Calculated properties

When kesterite Cu₂ZnSiTe₄ is calculated with HSE06 with spin-orbit coupling, the overall single-axis fraction of the VBM spin texture (HSE06) is 51 %, the HSE06 spin splitting at the conduction band minimum is 0.000 meV, the HSE06 linear spin-splitting constant α_CBM is 0.30 eV Å, the Rashba contribution to the spin texture at the conduction band edge (HSE06) is 44 %, the single-axis share of the spin texture at the conduction band minimum in HSE06 is 79 % and the overall single-axis fraction of the CBM spin texture (HSE06) is 39 %.